First-principles data

According to HISS+SOC, Pb₄Ti₂ZrSnO₁₂ (#42) (remark: doubtful: it includes the strain energy of another functional's geometry) has an alloy formation enthalpy from the Pmm2 parent compounds Pb₂TiSnO₆ and Pb₂TiZrO₆ of -5.216 meV atom⁻¹.